Simulation summary

At the HISS level, Al$_{3}$Ga$_{2}$Ta in P$\bar{4}$m2 (remark: without LO-TO splitting) shows a top zone-centre optical mode of 340 cm⁻¹.
According to DFT-PBEsol, ScLaSbTe in R3m (using the LaYSbTe cell parameters) has a basal-plane resistivity scaling figure of merit (ρ$_{0λ}$) of 22.07 10⁻¹⁶ Ω m² and a ρ$_{0λ}$ along c of 18.74 10⁻¹⁶ Ω m².
At the DFT (LDA) level, InCdPSe in R3m shows a bulk modulus K of 65 GPa.
At the DFT-r2SCAN level, ordered CuAlSe$_{0.5}$S$_{0.5}$Te in C2 (+1.5% axial strain in the [010] direction) shows an E$_{strain}$ of 0.812 meV atom⁻¹ and a uniaxial tensile stress (negative in compression) of 0.749 GPa.
At the DFT-PBEsol level, ordered Co$_{2}$Ga$_{0.5}$Al$_{0.5}$Sn in Pmmm shows a bulk modulus K of 172 GPa.
At the r2SCAN+rVV10 level, YLiS$_{2}$ in I$\bar{4}$2d shows a formation enthalpy of -1.94 eV atom⁻¹.
At the DFT-PBEsol level, GaAuZr in P6$_{3}$mc shows an atomic volume of 18.1 Å³ per atom.
At the DFT-HSE06 level, ZnLiRbF$_{6}$ in P312 shows a softest optical mode frequency at q = 0 (negative if unstable) of -441.8 cm⁻¹.
At the DFT-HSE06 level, SnCdRhRu in F$\bar{4}$3m shows a calculated band gap of 0.00 eV.
According to optB88-vdW, Sr2OTe in P4/nmm has a calculated band gap of 1.97 eV.
At the DFT-r2SCAN level, ordered SnS$_{0.25}$Se$_{0.5}$Te$_{0.25}$ in R3m (using the Pb$_{4}$SSe$_{2}$Te cell parameters) shows a mean NN distance of 2.926 angstrom and an average Sn-site bond length (6 nearest neighbors) of 3.121 angstrom.
At the PET-MAD-S 1.6+D3(BJ) (machine-learned potential) level, CdSiN$_{2}$ in I$\bar{4}$2d (+2.4% biaxial strain parallel to (001), zero out-of-plane strain) (remark: without LO-TO splitting) shows a top zone-centre optical mode of 885 cm⁻¹.